A free-standing 2D crystal of ZrAsBr (bilayer, one layer rotated by 180°, As directly above As) was studied in DFT (LDA) (remark: doubtful), where its ionization energy equals 4.74 eV.

Within hybrid DFT (HSE06), a free-standing 2D crystal of GaSe (gallium(II) selenide) is found to have an ionization energy of 6.31 eV.

A free-standing 2D crystal of BiSbSeTe2 (bilayer, 180° twist, Te on top of Sb) was studied in PBE+D3(BJ) (remark: doubtful), where its ionization energy equals 4.88 eV.

A free-standing 2D crystal of MnBi2Te4 was studied in r2SCAN+rVV10, where its ionization energy equals 4.96 eV.

Within r2SCAN+D3(BJ), a free-standing 2D crystal of Bi2SeTe2 (bilayer, one layer rotated by 180°, Te directly above Te) (remark: doubtful) is found to have an ionization energy of 5.97 eV.

A free-standing 2D crystal of Ga2SeS (bilayer, 180° twist, S on top of Ga) was studied in PBE+D3(BJ) (remark: doubtful), where its ionization energy equals 5.47 eV.

Within DFT (LDA), a free-standing 2D crystal of AsSbSe2Te (bilayer, 180° twist, Se on top of Te) (remark: doubtful) is found to have an ionization energy of 5.27 eV.

A free-standing 2D crystal of Al2SeS (two monolayers in the same orientation, selenium above sulfur) was studied in r2SCAN+D4, where its ionization energy equals 6.14 eV.

Within PBE+D3(BJ), a free-standing 2D crystal of Sb2Te3 (antimony(III) telluride) (parallel-stacked bilayer, Te on top of Te) is found to have an ionization energy of 4.69 eV.

Within HSE06@PBE, a free-standing 2D crystal of SnBiSbTe4 (180°-twisted bilayer with Te directly above non-interfacial Te) (remark: doubtful) is found to have an ionization energy of 4.84 eV.

A sheet of MoSSe (two layers, parallel, S over a hollow) was studied in hybrid DFT (HSE06) (remark: doubtful), where its ionization energy equals 4.83 eV.

A sheet of InGaTe2 (two layers, parallel, Te over Te) was studied in r2SCAN+D4 (remark: doubtful), where its ionization energy equals 5.26 eV.

A sheet of GaS (two layers, parallel, S over S) was studied in PBE+D3(BJ), where its ionization energy equals 6.10 eV.

A free-standing 2D crystal of PtS2 (platinum(IV) sulfide) (180°-twisted bilayer with S directly above non-interfacial S) was studied in hybrid DFT (HSE06) (remark: doubtful), where its ionization energy equals 6.29 eV.

A sheet of MoSeTe (two layers, turned 180°, Se over Te) was studied in hybrid DFT (HSE06) (remark: doubtful), where its ionization energy equals 4.51 eV.

Within DFT (r2SCAN), a free-standing 2D crystal of WSeTe (bilayer, one layer rotated by 180°, Se at the hollow site) (remark: doubtful) is found to have an ionization energy of 4.09 eV.